| crystal | space group | case | theory | remark | result | experimental value |
|---|---|---|---|---|---|---|
| NiSn | Pnma | - | DFT-LDA | - | density of states within about 0.2 eV of the Fermi energy 0.283 states/eV per atom | - |
| AlGaAs2 | Cm | (010)-oriented surface, 11.9 Å slab | r2SCAN meta-GGA | doubtful: it includes the strain energy of another functional's geometry | surface energy per unit area 0.71 J/m2 | - |
| InAlAsSb | R3m | V_In[0], 28-atom cell, μ_i = μ_i(pure element) | PBE+D3 | doubtful: it includes the strain energy of another functional's geometry | formation energy 3.17 eV | - |
| Hf3SeS5 | - | free-standing 2D crystal | PET-MAD-S 1.6 (machine-learned potential) | - | average in-plane Young's modulus of the sheet 69.82 N/m | - |
| corundum-type In2O3 | R-3c | (0001) surface, 4.9 Å film | DFT (PBEsol) | - | electron affinity 4.44 eV | In2O3 (Ia-3): electron affinity = 4.5 eV |
| beta-Sn3N4 | - | (0001)-oriented surface, 8.6 Å slab | PET-OMat-S (machine-learned potential) | - | surface energy per unit area 1.52 J/m2 | - |
| Ta2W3Mo | Cmm2 | (010)-oriented surface, 4.5 Å slab | DFT (PBEsol) | - | density of states within about 0.2 eV of the Fermi energy 1.101 states/eV per atom | - |
| CaRh2 | Fd-3m | - | MS2 | - | density of states within about 0.4 eV of the Fermi energy 0.855 states/eV per atom | - |
| Mg3CdSSeTe2 | Pmm2 | - | DFT (PBEsol) | - | G_VRH 13.75 GPa; Young's modulus E in the Hill approximation 37.39 GPa; frequency of the highest optical mode at Γ in the computed cell 325.6 cm^-1; formation energy referenced to the Pmm2 phases of Cd4SSeTe2 and Mg4SSeTe2 6.114 meV per atom | - |
| Sr2AlNbO6 | P4/mmm | - | DFT (PBEsol) | doubtful | direction-averaged hole mass m_h (harmonic mean) 1.345 m_e | - |
| MoSe2 | - | vanadium substitutional on molybdenum in a sheet, 25% V doping | SCAN | - | electron affinity 5.54 eV | - |
| RbCl | R-3m | Ba_Rb, +1% equibiaxial strain parallel to (111), Ba doping level 25% | PBE+D3(BJ) | - | computed maximum gap around the Fermi energy 4.555 eV; computed energy of the lowest unoccupied state relative to the highest occupied state 0.000 eV | undoped RbCl (Fm-3m): band gap = 8.3 eV |